First-principles data

- K4SnI6 [Pbam]: DFT (PBE) volume 43.6 Å3/atom